Calculated properties

TcP3 (Pnma), (0 1 0) facet, film thickness 7.7 Å by HSE06 -> vacuum work function 4.65 eV
Y3Zn2Al3 (Cmcm), (1 1 0) facet, film thickness 8.1 Å by r²SCAN -> vacuum work function 3.28 eV
VMnAl2, (110) surface slab, approximately 12 Å thick, with In on the outermost Al sites by r²SCAN (remark: doubtful) -> vacuum work function 4.27 eV
Sr2Mg6Sn3 (P-62m), (10-10) facet, film thickness 22.4 Å by r²SCAN -> vacuum work function 3.37 eV